Calculated properties

GdRuZnB6 (#55), temperature: 300 | r²SCAN | proportion of heat-carrying phonon scattering due to four-phonon interactions in an r2SCAN BTE calculation at 300 K: 15.3 % | mean free path above which phonons carry half of the heat at 300 K (Boltzmann transport, r²SCAN): 20.0 nm | lattice thermal conductivity enhancement on isotopic purification at 300 K (r2SCAN): 15.3 %
Tl2MnTeO6 (#163), temperature: 300 | r2SCAN+rVV10 | proportion of heat-carrying phonon scattering due to four-phonon interactions in an r2SCAN BTE calculation at 300 K: 7.4 % | mean free path above which phonons carry half of the heat at 300 K (Boltzmann transport, r²SCAN): 8.3 nm